Compound & Symmetry & Method & Remark & Enthalpy of mixing ΔH_mix with respect to pure R-3m antimony and R-3m germanium [meV/atom] \\
\hline
cubic Ge5Sb3 & Pm-3m & HSEsol & doubtful: the cell and its end members may not have kept one structure & 85.19 \\